* ErRh₂Si₂ (I4/mmm), (101) facet, terminated by Rh over Si: r2SCAN work function Φ 4.80 eV
* NdMoO4Br (P-1), Nd on Mo's site, site 2i at 0.27 0.59 0.63, in the growth that favours it most: r²SCAN with HSE06 band edges (remark: further charges may be stable) ΔEf(q = -1) with the Fermi energy at the VBM 8.07 eV, ΔEf(q = -2) with the Fermi energy at the VBM 9.55 eV, ΔEf(q = -3) with the Fermi energy at the VBM 10.96 eV